1. MoVTaP₃ in P3m1, trigonal, on the lattice of TaNbMoP3: GGA-PBE density of states within about 0.2 eV of the Fermi level 0.463 states/eV per atom
2. Zr2VCN2 in P3m1: GGA-PBEsol density of states within about 0.2 eV of the Fermi level 0.401 states/eV per atom, shear modulus (Hill average) 167.6 GPa, Young's modulus (Hill average) 415.5 GPa, elastic constant C11 470.5 GPa, elastic constant C12 132.4 GPa, elastic constant C13 183.9 GPa
3. Ba2N in R-3m, -1.2% biaxial strain in the (0001) plane: r²SCAN density of states within about 0.2 eV of the Fermi level 0.539 states/eV per atom, mean Fermi velocity 3.065 10⁵ m/s, Drude plasma energy (mean over directions) 2.158 eV, Drude plasma energy (in the basal plane) 2.599 eV, Drude plasma energy (along c) 0.679 eV, resistivity times mean free path, ρλ (mean over directions) 35.61 10⁻¹⁶ Ω m²
4. AgCuPt₂ in P4/mmm, tetragonal: rSCAN density of states within about 0.2 eV of the Fermi level 0.679 states/eV per atom, mean Fermi velocity 4.794 10⁵ m/s
5. ordered W₀.₆₂₅Mo₀.₃₇₅ in R32, rhombohedral: AM05 density of states within about 0.2 eV of the Fermi level 0.467 states/eV per atom
6. Ti₂HfC₃ in P3̄m1, trigonal: GGA-PBE density of states within about 0.2 eV of the Fermi level 0.146 states/eV per atom
7. NbTi₃CN₃ in P4mm, tetragonal: r²SCAN density of states within about 0.2 eV of the Fermi level 0.388 states/eV per atom
8. bcc sodium: revTPSS density of states within about 0.2 eV of the Fermi level 0.461 states/eV per atom, mean Fermi velocity 10.58 10⁵ m/s
9. TiHf₂C₂N in P3̄m1, trigonal: r²SCAN density of states within about 0.2 eV of the Fermi level 0.171 states/eV per atom, shear modulus (Hill average) 200.3 GPa, Young's modulus (Hill average) 476.7 GPa, elastic constant C11 524.4 GPa, elastic constant C12 127.0 GPa, elastic constant C13 119.7 GPa
10. B2 AgSc: r²SCAN density of states within about 0.2 eV of the Fermi level 0.713 states/eV per atom, mean Fermi velocity 5.251 10⁵ m/s, Drude plasma energy (mean over directions) 5.367 eV, resistivity times mean free path, ρλ (mean over directions) 9.929 10⁻¹⁶ Ω m²
11. B2 AgMg, at 10 GPa: LDA density of states within about 0.2 eV of the Fermi level 0.252 states/eV per atom, mean Fermi velocity 13.05 10⁵ m/s
12. NaCl-type lanthanum phosphide, +1.5% uniaxial strain along [001]: GGA-PBEsol density of states within about 0.2 eV of the Fermi level 0.109 states/eV per atom, energy relative to the unstrained cell 3.031 meV/atom, uniaxial stress, positive in tension 2.378 GPa
13. Cu₂Sn in I4/mmm, tetragonal: GGA-PBEsol density of states within about 0.2 eV of the Fermi level 0.260 states/eV per atom, mean Fermi velocity 11.13 10⁵ m/s, shear modulus (Hill average) 25.19 GPa, Young's modulus (Hill average) 70.28 GPa, elastic constant C11 114.4 GPa, elastic constant C12 104.4 GPa
14. Mo₃Ta in P4/mmm, tetragonal: revPBE (remark: doubtful) density of states within about 0.2 eV of the Fermi level 0.512 states/eV per atom
15. Al₂CaGe₂ in P3̄m1, trigonal: RPBE density of states within about 0.2 eV of the Fermi level 0.114 states/eV per atom
16. TaNbC2 in P4/mmm: r²SCAN density of states within about 0.2 eV of the Fermi level 0.326 states/eV per atom, mean Fermi velocity 8.982 10⁵ m/s, shear modulus (Hill average) 239.4 GPa, Young's modulus (Hill average) 576.4 GPa, elastic constant C11 625.1 GPa, elastic constant C12 226.9 GPa